Calculated properties

| Compound | Case | Functional | Remark | Result |
|---|---|---|---|---|
| reaction AlH3(N(CH3)3)* → AlH3* + N(CH3)3* on Al-terminated Al3Ti(110) precovered with 7.1 CH3 per nm² | 1.4 nm² surface supercell | rev-vdW-DF2 | this method missed its lab check on clean surfaces' barriers; an adsorbed state may be short-lived; the layer has a lower arrangement that the search missed; the search may have missed a lower arrangement of the layer; the layer is metastable | Ea from the adsorbed reactant 0.25 eV |
| reaction Sc(acac)3* → Sc(acac)2* + acac* on Al/Sc-terminated Al3Sc(111) precovered with 1.5 acac per nm² | 2.03 nm² cell, acac: acetylacetonate | RPBE//rev-vdW-DF2 | the saddle has no imaginary mode on a rigid slab; DFT didn't follow the whole path; the reactant is unbound in this method, so this means little | Ea from the adsorbed reactant 0.53 eV |
| the reaction Si2H6* → SiH3SiH2* + H* on Si-terminated tetragonal MoSi2(112) precovered with 6.5 Br per nm² | 1.24 nm² cell | rev-vdW-DF2 | this method missed its lab check on clean surfaces' barriers; the surface itself rearranges; the layer has a lower arrangement that the search missed | Ea from the adsorbed reactant 0.91 eV |
| the reaction CH3CH(CH3)OH* → CH3CH(CH2)OH* + H* on Ru(0001) precovered with 9.8 O per nm² | 1.02 nm² cell | rev-vdW-DF2 | this method missed its lab check on clean surfaces' barriers; the barrier may be too high, as the path starts above the reactants' lowest state | Ea from the adsorbed reactant 0.99 eV; TS energy shift, covered minus clean surface, gas-referenced 0.07 eV |
| dissociation of adsorbed CHCHCHCHC into adsorbed CCHCHCHC and H on the Al/Ru-terminated RuAl(110) surface | - | r²SCAN+rVV10//rev-vdW-DF2 | the same calculation in rev-vdW-DF2 missed its lab check; the slab's lower magnetic state isn't used | Ea from the adsorbed reactant 0.01 eV |
| CH3CHCH2* → CH2CHCH2* + H* on the Ni-terminated δ-Ni2Si(100) surface (b < a < c setting) with 13.4 Si/nm² preadsorbed | 1.05 nm² surface supercell | RPBE//rev-vdW-DF2 | the surface itself rearranges; the barrier may be too high, as the path starts above the reactants' lowest state | Ea from the adsorbed reactant 1.37 eV; Ea,rev (from separately adsorbed products) 1.33 eV |
| reaction CCHCHCHC* → CHCHCHC* + C* on Ru/Si-terminated CsCl-type RuSi(110) precovered with 14.4 Si per nm² | 0.97 nm² surface supercell | RPBE//rev-vdW-DF2 | the surface itself rearranges; the barrier may be too high, as the path starts above the reactants' lowest state; the layer rearranges into a higher form than its reference, and a lower one may exist | Ea from the adsorbed reactant 1.82 eV; Ea,rev (from separately adsorbed products) 1.15 eV |
| TaF* dissociation to Ta* + F* on Al-terminated Al3Ta(110) at a preadsorbed C density of 9.3 nm⁻² | 1.4 nm² surface supercell | RPBE//rev-vdW-DF2 | the surface itself rearranges; the layer rearranges into a lower form than its reference; an adsorbed state may be short-lived; the layer has a lower arrangement that the search missed; the barrier may be too high, as the path starts above the reactants' lowest state; the saddle has no imaginary mode on a rigid slab; counts from the reactant's rearranged layer; the top may be too high, as its layer is in a higher form than the reactant's; the search may have missed a lower arrangement of the layer; may include a further rebuilding of the surface; the barrier may be too low, as DFT didn't follow the whole path | Ea from the adsorbed reactant 1.70 eV |